Calculated properties

## O vacancy with added NH near the interface of SiO2 on Si0.5Ge0.5(001) strained to Si, 0.3 Å from interface 1 on the Si0.5Ge0.5 side
TASK results
remark: one site in one model; one charge is only metastable; the passivant doesn't stay bonded at the defect; its rebonding leaves an atom further out short of a bond; the same calculation in HSE06 missed its lab check
thermodynamic charge transition level ε(0/-1) referenced to the Si0.5Ge0.5 valence band maximum: 3.08 eV
thermodynamic charge transition level ε(0/-2) referenced to the Si0.5Ge0.5 valence band maximum: 1.76 eV